First-principles data

| Crystal | Symmetry | Case | Theory | Result |
|---|---|---|---|---|
| ordered Ga0.4Al0.6P0.6As0.4 | R3m, no. 160 | (0001) in-plane biaxial strain of -0.75% | PET-OMat-S (machine-learned potential) | mean atomic volume 22 Å³ per atom |
| yttrium copper indium oxide (YCu2InO4) | C2/m, no. 12 | same cell size and shape as ScCu2InO4 | DFT-PBEsol | electron band mass 0.53 m0 |